Calculated properties

compound	symmetry	system	method	cell volume per atom [Å^3/atom]
InBNP	R3m	at 10 GPa	PET-OMAD-S (machine-learned potential)	12.9
Ba2SrNa	F-43m	-	AM05+SOC	53.7
In2AsN	P4/mmm	at 2 GPa	PET-OMat-S (machine-learned potential)	18.5
MgNbVO2F8	Cm	-	r2SCAN+D3(BJ)	14.7